Calculated properties

1. Al3B2P4As (space group #8), point defect In_Al (next to 1 As and 3 P), site fraction 1/21: r2SCAN+SOC (remark: doubtful: the cell isn't fully relaxed) substitution energy E_sub 1.07 eV
2. Ti5Mn4Co(1 1 0) (space group #123), thickness t = 4.2 Å: r2SCAN+rVV10 (remark: doubtful) work function 4.29 eV
3. Sn5BiSe6(0 1 0) (space group #12), thickness t = 6.2 Å: DFT-PBEsol (remark: doubtful) density of states within about 0.2 eV of the Fermi energy 0.232 states/eV per atom
4. TiNbCN (space group I41md), (110) surface, 4.6 Å film: r2SCAN+SOC (remark: doubtful: it includes the strain energy of another functional's geometry) γ_surf 3.25 J/m^2